Calculated properties

According to optB86b-vdW, a 5-layer stack of InSe in AbbA BccB AbbA BccB CaaC stacking (stacking listed bottom to top, anions in uppercase) (remark: not checked against measurements) has a unit-cell parameter frozen at the single-layer value of 4.022 Å, a potential step ΔV (upper minus lower vacuum) of -13.8 mV and an out-of-plane 2D polarization (positive upward) of -0.122 pC/m.
According to r²SCAN+rVV10, AgGaP₂S₆ (monolayer, CuInP₂S₆-type) (geometry optimization started from a polar phase) (remark: it has no polar well) has an in-plane lattice parameter a of 6.046 Å.
At the optB86b-vdW level, a bilayer of α-In2Se3-type In2Te3 (fourfold side up) on α-In2Se3-type In2Te3 (fourfold side down) sliding from AbBcA BcAaB to AbBcA CaBbC stacking (stacking listed bottom to top, anions in uppercase) (remark: not checked against measurements; a layer's own planes slip at some shifts, so it may keep its form only by symmetry) shows a unit-cell parameter frozen at the single-layer value of 4.336 Å.
According to DFT-LDA, a WSSe homobilayer with atomic sequence Se-W-S-S-W-Se from the bottom, on the sliding pathway from AbA BcB to AbA CaC (1 GPa pressure applied perpendicular to the layers, first letter is the lowest site, anion sites in capitals) (remark: not checked against measurements) has a unit-cell parameter frozen at the single-layer value of 3.191 Å, a change in the electrostatic potential offset (upper vacuum plateau minus lower) of 229.7 mV, a switchable P_2D (half the absolute change in vertical dipole per area) of 1.017 pC/m, an E_barrier for interlayer sliding of 26.57 meV per unit cell, an E_barrier/A for interlayer sliding of 3.013 meV/Å² and a critical shear stress for interlayer sliding of 833 MPa.
At the DFT-LDA level, the ZrSSe/SnS₂ heterobilayer (ZrSSe on top, ordered Se-Zr-S from the bottom) under interlayer sliding from AbC AcB to AbC BaC stacking (site order bottom to top, uppercase = anion, coherently strained layers) (remark: not checked against measurements) shows an in-plane lattice parameter a of 3.638 Å, a change in the electrostatic potential offset (upper vacuum plateau minus lower) of -211.3 mV, a switchable P_2D (half the absolute change in vertical dipole per area) of 0.936 pC/m, a sliding energy barrier from AbC BaC stacking of 26.54 meV per unit cell, a sliding barrier per unit area out of AbC BaC stacking of 2.316 meV/Å² and a sliding energy barrier from AbC AcB stacking of 8.64 meV per unit cell.
At the rev-vdW-DF2 level, a bilayer of SnSSe (Se-Sn-S from the bottom) on GaSe sliding from AbbA BcA to AbbA CaB stacking (site order bottom to top, uppercase = anion, coherently strained layers) (remark: not checked against measurements) shows an in-plane lattice parameter a of 3.771 Å, a change in the electrostatic potential offset (upper vacuum plateau minus lower) of 67.1 mV and a switchable P_2D (half the absolute change in vertical dipole per area) of 0.297 pC/m.
According to DFT-LDA, a 6-layer MoS₂ with stacking sequence AbA-BcB-AbA-BcB-CaC-BcB (stacking listed bottom to top, anions in uppercase) (remark: not checked against measurements) has a unit-cell parameter frozen at the single-layer value of 3.120 Å, a potential step ΔV (upper minus lower vacuum) of -82.4 mV and an out-of-plane 2D polarization (positive upward) of -0.730 pC/m.
At the optB86b-vdW level, a bilayer of GaSe-type Ga2SSe (Se-Ga-Ga-S from the bottom) on ZrS2 sliding from AbC AbbA to AbC BccB stacking (site order bottom to top, uppercase = anion, coherently strained layers) (remark: not checked against measurements) shows an in-plane lattice parameter a of 3.669 Å, a change in the electrostatic potential offset (upper vacuum plateau minus lower) of -35.6 mV and a switchable P_2D (half the absolute change in vertical dipole per area) of 0.158 pC/m.
At the rev-vdW-DF2 level, a parallel bilayer of CdI2-type ZnCl2 on GaS sliding from AbbA BcA to AbbA CaB stacking (site order bottom to top, uppercase = anion, coherently strained layers) (remark: not checked against measurements) shows an in-plane lattice parameter a of 3.582 Å, a change in the electrostatic potential offset (upper vacuum plateau minus lower) of 13.9 mV, a switchable P_2D (half the absolute change in vertical dipole per area) of 0.062 pC/m and a peak interlayer shear stress (out of AbbA BcA stacking) of 237 MPa.
At the optB86b-vdW level, a bilayer of PtSSe (Se-Pt-S from the bottom) on GaS sliding from AbbA BcA to AbbA CaB stacking (site order bottom to top, uppercase = anion, coherently strained layers) (remark: not checked against measurements) shows an in-plane lattice parameter a of 3.608 Å, a change in the electrostatic potential offset (upper vacuum plateau minus lower) of 90.1 mV and a switchable P_2D (half the absolute change in vertical dipole per area) of 0.399 pC/m.
According to r2SCAN meta-GGA, CuInP₂Se₆ (monolayer, CuInP₂S₆-type) (under +4% biaxial strain, relaxed from a polar initial structure, polarization up) (remark: not checked against measurements) has an in-plane lattice parameter a of 6.705 Å, a thickness t between the top and bottom planes of atoms of 3.47 Å, an out-of-plane 2D polarization (positive upward) of 3.42 pC/m, an electrostatic potential difference (top vacuum minus bottom vacuum) of 0.386 V and a mean in-plane 2D stress (tension > 0) of 2.54 N/m.
According to DFT-LDA, a bilayer of WSiGeN4 (N-Si-N-W-N-Ge-N from the bottom) on WSiGeN4 (N-Ge-N-W-N-Si-N from the bottom) sliding from AbBcBbA BcCaCcB to AbBcBbA CaAbAaC stacking (stacking listed bottom to top, anions in uppercase) (remark: not checked against measurements) has a unit-cell parameter frozen at the single-layer value of 2.932 Å, a change in the electrostatic potential offset (upper vacuum plateau minus lower) of -344.5 mV, a switchable P_2D (half the absolute change in vertical dipole per area) of 1.525 pC/m, an E_barrier for interlayer sliding of 11.88 meV per unit cell, an E_barrier/A for interlayer sliding of 1.596 meV/Å² and a critical shear stress for interlayer sliding of 474 MPa.
At the DFT-LDA level, a bilayer of GaSe-type In2SSe (S-In-In-Se from the bottom) sliding from AbbA BaaB to AbbA CbbC stacking (sites lettered from the bottom, anions in capitals) (remark: not checked against measurements) shows a unit-cell parameter frozen at the single-layer value of 3.877 Å, a change in the electrostatic potential offset (upper vacuum plateau minus lower) of 8.5 mV, a switchable P_2D (half the absolute change in vertical dipole per area) of 0.038 pC/m, a sliding energy barrier out of the AbbA CbbC stacking of 21.96 meV per unit cell, a sliding barrier per area (out of AbbA CbbC stacking) of 1.687 meV/Å² and a ΔEs per unit cell, starting from AbbA BaaB stacking of 17.53 meV per unit cell.
According to rev-vdW-DF2, a 6-layer WSe₂ slab with layer registry AbA BcB CaC AbA BcB AbA, anions in capitals (stacking listed bottom to top, anions in uppercase) (remark: not checked against measurements) has a unit-cell parameter frozen at the single-layer value of 3.299 Å, a potential step ΔV (upper minus lower vacuum) of -160.0 mV and an out-of-plane 2D polarization (positive upward) of -1.417 pC/m.
At the r²SCAN+rVV10 level, the PtSSe/HfS₂ heterobilayer (PtSSe on top, ordered S-Pt-Se from the bottom) under interlayer sliding from AbC AcB to AbC BaC stacking (site order bottom to top, uppercase = anion, coherently strained layers) (remark: not checked against measurements) shows an in-plane lattice parameter a of 3.617 Å, an equi-biaxial in-plane strain ε∥ in HfS₂ of -0.29 %, a biaxial strain of the PtSSe (S-Pt-Se from the bottom) layer of 0.28 %, a magnitude of the electrostatic potential drop across a lone PtSSe layer on this lattice of 0.737 V, a change in the electrostatic potential offset (upper vacuum plateau minus lower) of -109.8 mV and a switchable P_2D (half the absolute change in vertical dipole per area) of 0.486 pC/m.
According to rev-vdW-DF2, a bilayer of GaSe-type GaInS2 (S-In-Ga-S from the bottom) on GaSe sliding from AbbA BaaB to AbbA CbbC stacking (site order bottom to top, uppercase = anion, coherently strained layers) (remark: not checked against measurements) has an in-plane lattice parameter a of 3.759 Å, a change in the electrostatic potential offset (upper vacuum plateau minus lower) of 7.5 mV and a switchable P_2D (half the absolute change in vertical dipole per area) of 0.033 pC/m.
According to DFT-LDA, a bilayer of ZrSSe (Se-Zr-S from the bottom) on ZrSSe (S-Zr-Se from the bottom) sliding from AbC AbC to AbC BcA stacking (sites lettered from the bottom, anions in capitals) (remark: not checked against measurements) has a unit-cell parameter frozen at the single-layer value of 3.657 Å, a barrier for layer sliding away from the AbC AbC registry of 54.32 meV per unit cell, an area-normalized sliding barrier from AbC AbC stacking of 4.689 meV/Å², an Eb for sliding from AbC BcA stacking of 0.99 meV per unit cell and a theoretical interlayer shear strength, sliding out of AbC AbC stacking of 802 MPa.